compound	space group	case	theory	remark	result
AlN(10-10) with 1 ML of OH on Al and 1 ML of H on N (1 ML = one per top-layer atom of that element)	-	Br atom (no bond to the surface; accepting 2 H bonds from N, accepting 2 H bonds from O) of reacted HBr (split into Br (with no bond to the surface) and H (on O)), at a coverage of 1.08/nm²	r²SCAN ΔSCF on r²SCAN+rVV10 geometries	its lab check passed, but had no case like this; the surface is metastable, as it has a lower form; other products may be lower	EB(Br 3d5/2) (adsorbate-free surface E_vac = 0, calibrated to one experimental line) 72.91 eV
the reaction Hf(NH2)Cp2* → HfCp2* + NH2* on Hf/N-terminated HfN(100)	-	-	harmonic transition-state theory on RPBE//rev-vdW-DF2	-	log10 of the forward rate coefficient in s⁻¹ at 200 °C 2.4; log10 of the forward rate coefficient in s⁻¹ at 300 °C 4.3; log10 of the forward rate coefficient in s⁻¹ at 400 °C 5.6; log10 of the reverse rate coefficient in s⁻¹ per surface site at 300 °C, for unit coverages of the reacting species 7.6
β-Ga2O3	C2/m	C on O's site next to a vacancy of O, on the O site with 4 Ga neighbours at a mean 2.01 Å and the O site with 3 Ga neighbours at a mean 1.87 Å, net spin 0 μB at charge +2 and 1 μB at charge +1, in a metastable form at charge +1	HISS	one charge is never the lowest (negative U); one vibration describes it poorly; such values missed their lab check	S (q = +2, from the q = +1 geometry) 66; effective harmonic phonon energy of the q = +2 potential energy curve in the +2/+1 configuration coordinate diagram 35 meV; effective harmonic phonon energy of the q = +1 potential energy curve in the +2/+1 configuration coordinate diagram 23 meV
the reaction NiCp(NO)(g) + Al(CH3)3(g) → NiAl(s) + CpH(g) + CO(g) + 1/2 N2(g) + 2 CH4(g)	-	-	ωB97M-V with measured sublimation enthalpies and rev-vdW-DF2's formation energy of the solid	this method missed its lab check	298 K reaction enthalpy -4.74 eV
gas-phase dissociative electron attachment e⁻ + WCl5(NMe3) → WCl4(NMe3) + Cl⁻	-	-	r²SCAN-D4//ωB97X-D3(BJ)	not checked against measurements	thermochemical threshold at 0 K -0.84 eV
AlF3	-	recoiling F atom, α-AlF3 structure, bonded to 2 Al, 176-atom cell at 0 K, kicked along [-0.81 -0.19 1 0.1], 79° from pointing at a bonded neighbour, on a line that passes 0.8 Å from the F atom 3.3 Å ahead	r²SCAN molecular dynamics	not checked against measurements; may depend on the cell's size, as an interstitial ended nearer an image of its vacancy	E_stored (relaxed defects, E_PKA = 35.7 eV) 5.48 eV
otherwise clean Si0.5Ge0.5(001)-(2×1) strained to the Si lattice constant (−2.0%)	-	reaction Al(CH3)2* → AlCH3* + CH3* (decomposition of an adsorbed fragment; the group's CH3 moves to a surface Si atom that is three or more bonds from its site, and its Al atom bonds to a surface Si atom that is two bonds from its site) at the two atoms of one dimer (Si-Al(CH3)2 and Si-CH3), 2.36 nm² slab cell	RPBE//r²SCAN+rVV10	r2SCAN+rVV10 missed its lab check on barriers; a state with two lone dangling bonds may have a lower, spin-polarized form; one random arrangement of the alloy; the surface rearranged as it relaxed	barrier height with respect to the start of the path 0.61 eV; reverse barrier height Eb,rev 1.05 eV
OH-covered bixbyite In2O3(111), bridging OH site density 3.4 per nm²	-	reaction OH* + MeOH → OMe* + H2O (surface group's replacement), 1.78 nm² slab cell	r²SCAN+rVV10	not checked against measurements	reactant adsorption energy (negative if bound) -1.21 eV; reaction energy with both reactants and products at infinite separation -0.05 eV; reaction energy excluding product desorption (separated reactants to adsorbed products) -0.87 eV; E_des (product) 0.82 eV
bond-switch-generated a-SiO2 of normal density	-	one NO molecule, at one cell's bottleneck, in a ring of 7 Si and 7 O atoms, centred 2.3 Å from the nearest atom of the undisturbed glass, closest contact N to O 2.52 Å	transition-state theory on r²SCAN+rVV10	not checked against measurements; the glass is a bond-switching model; the search can miss sites where the gas takes an electron or reacts; uncertain by an order of magnitude or more; a real film may be far more permeable	cell-specific log10 permeability (mol/(m s Pa), dilute gas, T = 25 °C) -28.2; cell-specific log10 permeability (mol/(m s Pa), dilute gas, T = 200 °C) -23.6; cell-specific log10 permeability (mol/(m s Pa), dilute gas, T = 400 °C) -21.2; cell-specific log10 permeability (mol/(m s Pa), dilute gas, T = 900 °C) -18.7
cubic platinum (Pt)	Fm-3m	ruthenium replacing platinum at the 60-degree (1/2)⟨110⟩ dislocation, b = 1/2⟨110⟩, ξ ∥ ⟨110⟩, (111) glide plane, defect repeated periodically every 8.3 Å along the line	PBEsol	-	shortest bond length of Ru at the dislocation core 2.68 angstrom; Löwdin Q(Ru), core site 0.12 e; lowest-energy site to core center distance 5.3 angstrom; percentage excess in Voronoi volume at its preferred site in the pristine core -1.1 %
a Si dangling bond (backed by three O) near the interface of SiO2 on Si(111) (model 2)	-	1.2 Å into the amorphous SiO2 from interface 1, total charge 0, reaction: Si• + H2 → Si-H + H	r²SCAN+rVV10	one path at one site in one model; the same calculation in HSE06 missed its lab check	forward activation energy 0.42 eV; back-reaction barrier, Eb,rev 0.09 eV; energy change of the reaction (products minus reactants) 0.32 eV
amorphous Ta2O5 with 4.7 OH per nm²	-	surface O atom (bonded to Ta, and to Al of the adsorbate; 1.2 Å below the adsorbate-free surface's top heavy atom) beside the adsorbed product of the step O-H* + O-AlMe2* → (O)2AlMe* + CH4 (earlier: AlMe3 monomer binds at O-H and loses Me as CH4), coverage 0.79 per nm²	r²SCAN ΔSCF on r²SCAN+rVV10 geometries	its lab check passed, but had no case like this; one small patch, and a learned potential made the glass; the surface is metastable, as it has a lower form; the product may have lower forms	EB(O 1s) (adsorbate-free surface E_vac = 0, calibrated to one experimental line) 534.66 eV; O 1s relative binding energy (substrate line set to zero) -0.58 eV; O 1s CLS in the initial-state approximation, relative to the substrate peak -0.96 eV; O 1s core-level shift from the substrate line (final-state part only) 0.38 eV